DFT results

Compound & Space group & System & Method & Remark & Result \\
\hline
Si$_3$N$_4$ film on the Si(001) substrate & - & N atom (bonded to 3 Si at 1.74 to 1.76 Å; 5.9 Å from the defect's centre; 0.8 Å into the amorphous Si3N4 from the interface) at a Si vacancy with added 2 H (charge -1; spin moment 1 μB; 4.3 Å into the Si from the interface) in a stack & HSE06 & one small model of the interface & N IAO charge (ground state) -1.12 e \\
bixbyite In2O3 & Ia-3 & interstitial Co & r2SCAN & - & Bader charge of the Co atom in charge state +4 1.54 e; Bader charge of the Co atom in charge state +3 1.31 e; Bader charge of the Co atom in charge state +2 1.20 e; Bader charge of the Co atom in charge state +1 0.80 e \\
third transition state for Si–N bond breaking in silicon nitride wet etching by aqueous H$_2$SO$_4$ (cluster model Si(NH$_2$)$_3$-NHSiH$_3$) & - & 3 further explicit waters, etchant at 1 mol/L, its parts already together, associative path; at this point: H transfer & ωB97M-V/SMD//B3LYP-D4 & - & Si–N(leaving group) Wiberg bond index 0.79; IAO partial charge of the central Si 1.75 e; intrinsic atomic orbital (IAO) charge of the departing nitrogen -1.18 e \\
an isolated pair of neutral Sr and Sb atoms & - & lowest electronic state found, relative to the separate atoms & scalar-relativistic ωB97M-V & not checked against measurements & pair interaction energy at an interatomic distance of 2.2 Å 2.522 eV; pair interaction energy at an interatomic distance of 2.4 Å 0.776 eV; pair interaction energy at an interatomic distance of 2.6 Å -0.199 eV; pair interaction energy at an interatomic distance of 2.8 Å -0.658 eV \\
α-GeTe & R3m, rhombohedral & interstitial chromium (Cr$_\text{i}$) & HSE06 & a lower state may be missing; spin-orbit coupling matters here, and is left out; a less sure level; may be too deep; less sure for a partly filled d or f shell; this method missed its lab check & (1+/0) defect level above the top of the valence band 0.72 eV; (1+/0) defect level below the bottom of the conduction band 0.01 eV \\
ZnCl$_2$ (bulk) & Pna21 & etch reaction ZnCl2(s) + N2H4(g) → ZnCl2(N2H4)(g) & ωB97M-V//r2SCAN+rVV10 & only r2SCAN+rVV10 has a lab check's verdict & energy change of the overall reaction per etched atom 0.55 eV \\
O vacancy near the interface in HfO$_2$/SiO$_2$/Si(110) & - & 0.6 Å into the amorphous SiO2 from interface 2, the first interface of SiO2 with HfO2, at a site bonded to 2 Hf + 1 Si & HISS & one site in one model; one charge is only metastable; not converged with the cell's size; the same calculation in HSE06 missed its lab check & thermodynamic charge-state transition energy (+2/+1) from the top of the silicon valence band 1.59 eV \\
CCHCHCCHCHC* + O* → CCHCHCCHCC* + OH* on Rh(211) & - & - & RPBE//rev-vdW-DF2 & not checked against measurements & energy of reaction with all species adsorbed separately 0.63 eV \\
a-Al$_2$O$_3$ (7.2 OH/nm²) & - & reaction O-H* + SiMe3(NMe2) → O-SiMe3* + HNMe2 (SiMe3(NMe2) = (dimethylamino)trimethylsilane), 1.11 nm² cell & r2SCAN+rVV10 & this method missed its lab check on barriers; a higher saddle may lie on the way; one patch of a glass that a learned potential made; the saddle may be that of another motion; the slab has a lower form & activation energy from the adsorbed state 0.79 eV; transition-state energy relative to the separated reactants -0.39 eV \\
amorphous In-Ga-Zn-O (In:Ga:Zn = 4:2:3) & - & Ga atom (with a share of the trapped electrons; neighbours O at 1.85, 1.90 and 1.95 Å; nearest metal In at 2.61 Å; 2.29 Å from the defect) at interstitial H (charge -1; as a hydroxyl; nearest metals Zn at 2.3 Å, Ga at 2.3 Å, Zn at 2.6 Å, Zn at 2.7 Å and In at 2.7 Å) & r2SCAN & a learned potential made the glass; metals trap two of the electrons, and in HSE06 such forms are almost never as stable as charge +1 & increase in s-electron count within the atomic sphere relative to the same atom without the defect 0.09 \\
AlN & P6$_3$mc, hexagonal & wurtzite structure, in shear on (0001) along [1-100], other stresses relaxed & r2SCAN & on a coarse k-mesh that may miss the band edges & band-gap energy at the highest point of the r2SCAN stress–strain curve 3.89 eV \\
decomposition of *CH$_3$C(C)CHCC to *CH$_3$C(C)CHC and *C on O-modified Ru(0001) (O adatom coverage 11.8 nm⁻²) & - & 1.02 nm² cell & optB88-vdW//rev-vdW-DF2 & not checked against measurements & energy of reaction with all species adsorbed separately 0.77 eV \\
interstitially incorporated C close to where the SiO$_2$ film meets the 4H-SiC(1$\bar{1}$00) substrate & - & 0.2 Å into the 4H-SiC from interface 1, bonded to 1 C + 1 O at charge +2, bonded to 1 C + 1 O + 1 Si at charge -4 & HSE06 & one site in one model; its depth differs with its charge & total spin moment in charge state +2 0.00 Bohr magnetons; closest-neighbor bond length of the C atom, to O, charge state +2 1.131 angstrom; intrinsic atomic orbital (IAO) partial charge of C in charge state +2 0.55 e \\
atomic Ru incorporated interstitially in silicon-rich a-SiN:H ([H] = 13 at.%) & - & charge 0, mean over cells' lowest sites & r2SCAN & this method missed its lab check; the glass is a bond-switching model & NN distance around Ru 1.64 angstrom \\
gaseous Ru(NH2) & - & name: amidoruthenium & binary-encounter-Bethe (BEB) theory on Hartree-Fock orbitals with an ωB97M-V threshold & not checked against measurements; Hartree-Fock's electronic state may differ from DFT's & Maxwellian electron-impact ionization rate coefficient at T$_e$ = 2 eV 9.2e-16 m³/s; Maxwellian electron-impact ionization rate coefficient at T$_e$ = 3 eV 4.9e-15 m³/s; Maxwellian electron-impact ionization rate coefficient at T$_e$ = 5 eV 2.2e-14 m³/s; Maxwellian electron-impact ionization rate coefficient at T$_e$ = 10 eV 8.7e-14 m³/s \\
Ti(OiPr)4 adsorbed on bare InP(110) & - & coverage 0.51 per nm², intact & HSE06-D3//r2SCAN+rVV10 & the same calculation in r2SCAN+rVV10 missed its lab check & energy of adsorption, negative when adsorption is favorable -2.13 eV \\